SCAN run on Pb2HfSnO6 [P4/mmm] (remark: doubtful: it includes the strain energy of another functional's geometry) finished: formation energy = -2.20 eV per atom
vdW-DF-cx run on ordered Sc0.5Ga0.5N [R-3m] finished: formation energy = -1.38 eV per atom